{"compound": "TiW", "space_group": "P21/m", "system": "(001) surface, 20.5 Å film", "method": "DFT (r2SCAN)", "calculated VBM–CBM gap [eV]": 0.00}
{"compound": "GeN4Si2", "space_group": "P2_1/m, monoclinic", "method": "DFT (r2SCAN)", "calculated VBM–CBM gap [eV]": 4.29}
{"compound": "tin(311)", "space_group": "Fm-3m, cubic", "system": "t_film = 8.6 Å", "lab value": "bulk Sn (α (gray tin), Fd-3m): band gap 0.0 eV (zero-gap)", "method": "DFT (LDA)", "calculated VBM–CBM gap [eV]": 0.00}
{"compound": "bismuth telluride", "space_group": "R-3m, rhombohedral", "lab value": "band gap 0.13 eV (tetradymite-type, 300 K)", "method": "HSE06@PBE", "calculated VBM–CBM gap [eV]": 0.51}
{"compound": "BaCl2", "space_group": "Pnma", "method": "DFT (r2SCAN)", "calculated VBM–CBM gap [eV]": 5.57}
{"compound": "AsBr3Ca3", "space_group": "Pm-3m, cubic", "method": "GW (G0W0 from PBE)", "calculated VBM–CBM gap [eV]": 3.17}
{"compound": "GaInAsBi", "space_group": "P3m1", "system": "(11-20) surface, 6.5 Å film", "method": "DFT (LDA)", "calculated VBM–CBM gap [eV]": 0.39}
{"compound": "wurtzite aluminum antimonide(11-20)", "system": "t_film = 10.9 Å", "lab value": "bulk AlSb (phase not stated): band gap 1.6 eV (indirect, conduction minimum near X)", "method": "WC", "calculated VBM–CBM gap [eV]": 1.12}